First-principles data

With rev-vdW-DF2//r²SCAN+rVV10, we obtain for the reaction HF(g) → F(surface) + 1/2 H2(g) on TiN(111), with a full layer of O in the places of the next N, after adsorbing 19.4 F per nm² (surface unit cell of 0.93 nm²) (remark: not checked against measurements; a rebuilt layer, which a real surface needn't reach) an avg. reaction energy, zero to current coverage of -0.60 eV.